First-principles data

| Compound | Space group | System | Method | Remark | Result |
|---|---|---|---|---|---|
| wurtzite GaN | P63mc | Al on Ga's site next to a vacancy of Ga, net spin 1 μB at charge -2 and 0 μB at charge -3 | DD-r2SCAN | - | (2−/3−) defect level above the top of the valence band 2.50 eV; (2−/3−) defect level below the bottom of the conduction band 1.19 eV |
| Ge substituting for Si near the a-SiO2/a-InGaZnO4 interface | - | 0.2 Å deep in the a-SiO2 layer measured from interface 2, bonded to 4 O | r2SCAN meta-GGA | one site in one model; shallow levels aren't counted | stable defect charge from VBM to CBM of amorphous InGaZnO4 0.00 e |